DFT results

- MnFe2Si in Fm-3m, No. 225, +1.5% uniaxial strain parallel to [001]: HSE06 calculated E_g 0.0 eV